Formula, Symmetry, System, Functional, Remark, Result
WO3, P21/c, P on W's site, r2SCAN with HSE06 band edges, the host's gap is unsure; the carriers probably lie mostly on the host's atoms; this method missed its lab check, transition level above valence band (+3/+2) 0.84 eV; transition level below conduction band (+3/+2) 2.27 eV; transition level above valence band (+2/-1) 1.66 eV; transition level below conduction band (+2/-1) 1.45 eV
TS2 for NH3-assisted Ga–P hydrolysis of Ga(OH)2(H2O)-PH2 (GaP cluster model) in water, -, "3 further explicit waters, etchant at 1 mol/L, hydrolysis; at this point: Ga-P breaks and H transfer", ωB97M-V/SMD//B3LYP-D4, -, Ga-P Wiberg bond order (bond to the leaving group) 0.26; intrinsic atomic orbital charge on the central Ga 1.26 e; intrinsic atomic orbital charge on the leaving P 0.15 e
phosphosilicate glass with one P to eight Si (modelled as Si32P4O74), -, "reaction Si-O + H2 → Si-H + H-O of one molecule with one Si-O bond, mean over 3 typical bonds", PBE0-D3(BJ) on r2SCAN+rVV10 geometries, the same calculation in r2SCAN+rVV10 missed its lab check on reaction energies; the glass is a bond-switching model, "reaction energy (from the free gas and the empty glass, negative if favourable) 1.24 eV"
Al5W, P6_322, "random substitution of tungsten by aluminum, defect-to-lattice-site ratio 6.2:100, corresponding to 38% of the tungsten positions", r2SCAN on PBEsol geometries, -, rough share of the projected density of states at the Fermi level (on Al) 47 %; rough share of the projected density of states at the Fermi level (on W) 53 %